We ran mBEEF on AgSbSe₂S (space group Cmc2₁, no. 36) (remark: doubtful: the cell and its end members may not have kept one structure) and found that its AgSbSe₃–AgSbS₃ mixing energy (Cmcm endmembers as reference) is 10.02 meV atom⁻¹.